bare β-Ga2O3(010), surface Ga atom (bonded to 3 O, and to F of the adsorbate; 0.1 Å below the adsorbate-free surface's top heavy atom; one of 3 alike) beside reacted NF3 (split into NO (with O from the slab, with no bond to the surface) and 3 × F (on Ga)), coverage 0.73 per nm²
functional: HSE06 ΔSCF on r2SCAN+rVV10 geometries
remark: its lab check passed, but had no case like this; the surface is metastable, as it has a lower form; other products may be lower
Ga 2p3/2 binding energy shift relative to the substrate peak: 0.42 eV